## Ba6Au3AsP2 [Immm]
AM05 results
remark: doubtful
electron effective mass: 0.13 electron masses